Ba₂BiAlTe₂Se₃ in Pnma, orthorhombic by DFT-r2SCAN => compression modulus 28 GPa
V₇Fe₁₇Ga₄Al₄ in I4mm, tetragonal by DFT-r2SCAN => compression modulus 131 GPa
Ba₆IrAu in Fdd2, orthorhombic by DFT-r2SCAN => compression modulus 11 GPa
KHgSb in P6₃/mmc, hexagonal by r2SCAN+rVV10 => compression modulus 26 GPa
PaAsSe in P4/nmm by DFT-PBEsol => compression modulus 108 GPa
VRu2Rh8Ir in I4/mmm by DFT-r2SCAN => compression modulus 293 GPa
Sc₃ZrC₃O in R3̄m, rhombohedral by DFT-r2SCAN => compression modulus 135 GPa
PbWSiN4 in P63 by DFT-r2SCAN => compression modulus 64 GPa
Ta₂VO₆ in P4₂/mnm, tetragonal by r2SCAN+U => compression modulus 206 GPa
BN in P42/mnm by DFT-r2SCAN => compression modulus 368 GPa [experiment: BN (c-BN, F-43m): bulk modulus = 398.6 GPa]
ordered Al₂Sn₀.₅Ge₀.₅Te in I4̄2m, tetragonal by r2SCAN+rVV10 => compression modulus 53 GPa
LiCaN₄ in P4/mmm, tetragonal by DFT-r2SCAN => compression modulus 73 GPa
Ru₄Si₃ in I4/mmm, tetragonal by DFT-r2SCAN => compression modulus 281 GPa
Hg₂GeTe₄ in I4̄2m, tetragonal by r2SCAN+rVV10 => compression modulus 28 GPa
NiRhO₃ in R3̄, rhombohedral by DFT-r2SCAN => compression modulus 216 GPa
LaPtGe₂ in Immm, orthorhombic by DFT-r2SCAN => compression modulus 111 GPa
CsAl(CN₂)₂ in P4₁22, tetragonal by DFT-r2SCAN => compression modulus 22 GPa
KCd₄ScTe₆ in P3̄m1, trigonal by DFT-r2SCAN => compression modulus 36 GPa
antimony arsenide (SbAs) in P6₃mc, hexagonal by DFT-r2SCAN => compression modulus 24 GPa
Ta₉Os₈AuSn₃Sb₆ in P31m, trigonal by DFT-r2SCAN => compression modulus 195 GPa
zinc-blende CdSe in F-43m by DFT-r2SCAN => compression modulus 51 GPa [experiment: CdSe (P63mc): bulk modulus = 53.2 GPa (ultrasonics)]
TiTaVC3 in P3m1 by DFT-r2SCAN => compression modulus 301 GPa
Pd₂Ga₂O₇ in P2/m, monoclinic by DFT-r2SCAN => compression modulus 155 GPa
KBa₃VSb₄ in P4̄3n, cubic by DFT-r2SCAN => compression modulus 29 GPa